Simulation summary

Cd4BeSe5 in I-4
functional: r2SCAN+rVV10
electron eff. mass (ab plane): 0.14 m_e
c-axis electron effective mass: 0.13 m_e